Simulation summary

CuS (P63mc); PBEsol; lowest optical phonon at the zone centre (negative if imaginary) 24.30 cm⁻¹
indium disilicate (C2/m, #12); r2SCAN; lowest optical phonon at the zone centre (negative if imaginary) 109.9 cm⁻¹; mean electronic relative permittivity 3.224; long-wavelength refractive index (mean over directions) 1.796
zinc-blende indium bismuthide; HSE06; density of states within about 0.4 eV of the Fermi level 0.067 states/eV per atom
Ti2WC2Si (P63mc); N12; computed band gap 0.0 eV
intermetallic Mg2PtRhCu4 (I4/mmm, #139); rMS-RPBEl; formation energy -0.3 eV per atom
CaNbNO2 (P4mm); LDA (remark: doubtful); hole mass (harmonic mean over directions) 0.595 m_e
intermetallic Au4Zn3 (I4/mmm, #139); HSE06; computed band gap 0.0 eV
tin arsenide (P63/mmc, #194); HSE06; volume 24 Å³ per atom
BeZnTe2 (beryllium zinc telluride) (P-4m2, #115); r2SCAN; volume 26 Å³ per atom
Mn2B2Si (Cmmm, #65), -1.6% equibiaxial strain in (001); PBEsol; lowest optical phonon at the zone centre (negative if imaginary) 190.4 cm⁻¹
Ti2Rh4SiGe (Cmmm, #65); HSE06 (remark: doubtful: the cell and its end members may not have kept one structure); energy of mixing from TiRh2Si and TiRh2Ge in the I4/mmm structure 1.647 meV/atom
HfSi4C5 (Cm); PET-OMat-S (machine-learned potential); formation energy 0.5 eV per atom
MoV2S4Se2 (P-3m1); r2SCAN+rVV10 (remark: doubtful); lowest optical phonon at the zone centre (negative if imaginary) 27.34 cm⁻¹
Ni2PdGe (P4/mmm); PBEsol; bulk modulus 207 GPa
intermetallic NbIrCo (P63/mmc, #194), at a pressure of 12 GPa; PBEsol (remark: without LO-TO splitting); highest zone-center phonon 277 cm⁻¹
MgGeS2 (R-3m, #166); PBEsol (remark: doubtful); electron effective mass 0.29 electron masses